CrWO6 in No. 123, 3 GPa by PET-OMat-S (machine-learned potential) -> volume 13.5 Å³ per atom
VZnCuO4 in No. 91 by PBE+U -> volume 10.9 Å³ per atom
TlAuAsCl in No. 156 by rev-vdW-DF2 -> volume 31.1 Å³ per atom
In4PAs2Sb in No. 6, uniaxial [010] strain of -1% by MACE-MPA-0 (machine-learned potential) -> volume 30.2 Å³ per atom